Simulation summary

Pd [Im-3m]
functional: PBEsol
remark: doubtful: it includes the strain energy of another functional's geometry
total energy relative to the hexagonal close-packed (A3) phase: 23.14 meV atom⁻¹

omega-hafnium
functional: LDA (VWN)
remark: doubtful: it includes the strain energy of another functional's geometry
total energy relative to the hexagonal close-packed (A3) phase: 24.80 meV atom⁻¹

fcc platinum
functional: GFN1-xTB (tight binding)
total energy relative to the hexagonal close-packed (A3) phase: 39.36 meV atom⁻¹

beryllium (Be) [P42/mnm]
functional: AM05
remark: doubtful: it includes the strain energy of another functional's geometry
total energy relative to the hexagonal close-packed (A3) phase: 54.36 meV atom⁻¹